DFT results

A neutral missing Al atom (site 3 of 3) in Na7Al3O8 in P-1 (36 atoms per supercell) was studied in r²SCAN+rVV10, where its total magnetic moment per cell equals 3 Bohr magnetons and its largest local spin magnetic moment μ_spin equals 0.834 Bohr magnetons.
Within r2SCAN, a neutral missing As atom (site 5 of 6) in ordered Ga0.5Al0.5As in P3m1 (36 atoms per supercell) (remark: doubtful: the moment doesn't fit the electron count, so bands are partly filled on this k-mesh) is found to have a total magnetic moment per cell of 0.875 Bohr magnetons and a largest local spin magnetic moment μ_spin of 0.110 Bohr magnetons.
A neutral missing Si atom (site 1 of 2) in ordered Si0.75Ge0.25O2 in C2 (24 atoms per supercell) was studied in PBEsol+D3(BJ), where its total magnetic moment per cell equals 4 Bohr magnetons and its largest local spin magnetic moment μ_spin equals 0.595 Bohr magnetons.
A neutral missing N atom in Al2NP in R3m (28 atoms per supercell) was studied in PBEsol (remark: doubtful: the moment doesn't fit the electron count, so bands are partly filled on this k-mesh), where its total magnetic moment per cell equals 0.779 Bohr magnetons and its largest local spin magnetic moment μ_spin equals 0.031 Bohr magnetons.
A neutral Hf self-interstitial in ordered Sc2Hf0.5Zr0.5O5 in Pm (32 atoms per supercell) was studied in PBEsol, where its total magnetic moment per cell equals 1.915 Bohr magnetons and its largest local spin magnetic moment μ_spin equals 0.265 Bohr magnetons.
Within PBE, a neutral missing Be atom (site 3 of 3) in MgBe3O4 in Cm (32 atoms per supercell) is found to have a total magnetic moment per cell of 2 Bohr magnetons and a largest local spin magnetic moment μ_spin of 0.470 Bohr magnetons.
Al incorporated on the Ge sublattice (site 2 of 2) in SnGe2N4 in Cc (substituted fraction x = 1/8) was studied in r2SCAN, where its total magnetic moment per cell equals 0.998 Bohr magnetons and its largest local spin magnetic moment μ_spin equals 0.113 Bohr magnetons.
P incorporated on the O sublattice in sinoite (disilicon dinitride oxide) (substituted fraction x = 1/6) was studied in revPBE, where its total magnetic moment per cell equals 1 Bohr magnetons and its largest local spin magnetic moment μ_spin equals 0.777 Bohr magnetons.
Within PBE, a neutral missing P atom in ordered In0.5Al0.5As0.5P0.5 in Pmm2 (32 atoms per supercell) (remark: doubtful) is found to have a total magnetic moment per cell of 0.347 Bohr magnetons and a largest local spin magnetic moment μ_spin of 0.018 Bohr magnetons.
Mn substituting for Zn in Zn2SSe in P-4m2 (12.5% Mn) was studied in PBEsol, where its total magnetic moment per cell equals 5 Bohr magnetons and its largest local spin magnetic moment μ_spin equals 4.058 Bohr magnetons.
Within rev-vdW-DF2, Bi incorporated on the Se sublattice (site 1 of 4) in ordered Hf0.5Zr0.5Se2 in P-3m1 (substituted fraction x = 1/24) (remark: doubtful: the moment doesn't fit the electron count, so bands are partly filled on this k-mesh) is found to have a total magnetic moment per cell of 0.803 Bohr magnetons and a largest local spin magnetic moment μ_spin of 0.168 Bohr magnetons.
Within PBE, Ge substituting for N (site 1 of 2) in beta-Si3N4 in P63/m (1 in 16) (remark: doubtful) is found to have a total magnetic moment per cell of 0.346 Bohr magnetons and a largest local spin magnetic moment μ_spin of 0.086 Bohr magnetons.
Bi incorporated on the Te sublattice (site 3 of 3) in ordered RbTe0.5S0.5 in P3 (substituted fraction x = 1/9) was studied in PBE, where its total magnetic moment per cell equals 1 Bohr magnetons and its largest local spin magnetic moment μ_spin equals 0.150 Bohr magnetons.
Within PBEsol, C incorporated on the F sublattice in rutile-type vanadium(II) fluoride (biaxial ε∥ = +0.5% on (001), doping level 1/16) is found to have a total magnetic moment per cell of 21 Bohr magnetons and a largest local spin magnetic moment μ_spin of 2.545 Bohr magnetons.
Within r2SCAN, a neutral K vacancy in antifluorite K2O in Fm-3m (48-atom cell) is found to have a total magnetic moment per cell of 1 Bohr magnetons and a largest local spin magnetic moment μ_spin of 0.099 Bohr magnetons.
Within r2SCAN, O incorporated on the F sublattice in matlockite-type BaFCl (O doping level: 12.5%) is found to have a total magnetic moment per cell of 0.999 Bohr magnetons and a largest local spin magnetic moment μ_spin of 0.712 Bohr magnetons.